Computed values

formula & symmetry & case & theory & result \\
\hline
ordered Mg$_{0.5}$Cd$_{0.5}$As$_2$ & F222 & 1/1 superlattice & r2SCAN & mean distance from Mg to its 4 nearest neighbours 2.676 Å \\
MgZn3Ge4As8 & P1 & - & HSE06 & mean distance from Mg to its 4 nearest neighbours 2.584 Å \\
InCuCdMgSe$_4$ & Cm & - & r2SCAN & mean distance from Mg to its 4 nearest neighbours 2.566 Å; mean distance from Cd to its 4 nearest neighbours 2.640 Å \\
Mg$_5$S$_2$SeTe$_2$ & Cm & - & r2SCAN & mean distance from Mg to its 4 nearest neighbours 2.619 Å \\
Zn$_4$CdMgSe$_2$Te$_4$ & C222 & - & HSE06 & mean distance from Mg to its 4 nearest neighbours 2.760 Å \\
ZnMg$_3$SeTe$_3$ & Cm & - & r2SCAN & mean distance from Mg to its 4 nearest neighbours 2.735 Å \\
CaMg3H4N4 & P2 & - & HSE06 & mean distance from Mg to its 4 nearest neighbours 2.169 Å; mean distance from Ca to its 4 nearest neighbours 2.320 Å \\
Zn$_4$MgS$_4$Te & P1 & - & r2SCAN & mean distance from Mg to its 4 nearest neighbours 2.519 Å \\
Cd$_2$MgTe$_3$ & Pm & - & HSE06 & mean distance from Mg to its 4 nearest neighbours 2.802 Å; mean distance from Cd to its 4 nearest neighbours 2.841 Å \\
Mg$_6$SSe$_2$Te$_3$ & Pm & - & r2SCAN & mean distance from Mg to its 4 nearest neighbours 2.670 Å \\